Crystal; Symmetry; Case; Method; Average volume per atom [Å³ per atom]
Ir2B; Pnnm; -; GGA-PBEsol; 12.2
SrIn₂; No. 141; -; GGA-PBEsol; 31.3
TiV₂RuN₂; No. 44; -; SevenNet-0 (machine-learned potential); 10.9
PdNi₂Ga; No. 123; +0.8% biaxial strain in the (110) plane; r²SCAN; 12.5